Simulation summary

vitreous ZrO2, reaction Zr-O + CH3OH → Zr-OCH3 + H-O of one molecule with one Zr-O bond, at one 2.13 Å bond picked as typical, with the attacked Zr bonded to 6 O, and the leaving O to 3 Zr at angles of 110° and 143° to the bond, before the molecule comes by r2SCAN+rVV10 (remark: a learned potential made the glass) => QTAIM charge of the attacked Zr center 2.65 e, QTAIM charge of the leaving O atom -1.28 e